Calculated properties

Formula  Space group  Method  Bulk modulus B [GPa]
SnSi4Ge5  I-4m2  PET-OMAD-S (machine-learned potential)  69
Sn4Ge5C  R3m  PET-MAD-S 1.6 (machine-learned potential)  55